Calculated properties

Task: estimate the r²SCAN molecular dynamics result for one impact of a neutral 25 eV F atom on Si(100)-(2×1) surface with all dimers doubly occupied by Br (one per dimer atom) (incident along the normal, on a line that passes 0.93 Å from Br 2.1 Å above the top and 0.70 Å from Si at the top, slab at 0 K, depths below the host's highest atom, negative above it) (remark: one trajectory, not a mean).
Answer: depth of the projectile (at 561.2 fs) -0.42 Å